LiAgCl2 in R-3m by PBE+D3 → ΔHf -1.2 eV/atom
In4O4SSe in Pmmm by GGA-PBEsol → maximum first-shell bond length around indium 2.230 Å
Zr3N2O3 in Cmc21 by HSE06@PBE → calculated E_gap 4.3 eV
TaMo3CN in Cm by r²SCAN → minimum first-shell coordination distance d_min of C 2.106 Å, maximum first-shell bond length around carbon 2.165 Å
PtNiCu2Al4 in Pmmm, -3% biaxial strain in the (001) plane, other dimensions held by LDA → N(E) within ~0.2 eV of EF 0.239 states/eV per atom
ordered Sr0.5Ca0.5NbO3 in P4/mmm by GGA-PBEsol → N(E) within ~0.2 eV of EF 0.235 states/eV per atom
TbCoIn2Ga2 in Cmcm by GGA-PBE (remark: 4f levels left out) → calculated gap between occupied and unoccupied bands at the sampled k-points (may overestimate the band gap, reported as 0 below 0.1 eV) 0.00 eV
RbCl in Pm-3m, +1% biaxial strain in the (110) plane by GGA-PBEsol → D_calc 3.375 g/cm3, mean nearest-neighbour distance 3.361 Å, minimum first-shell coordination distance d_min of Rb 3.361 Å, maximum first-shell bond length around rubidium 3.400 Å, perpendicular strain ε⊥ along the (110) normal -0.742 % [observed: unstrained RbCl (NaCl type, Fm-3m): density 2.76 g/cm³]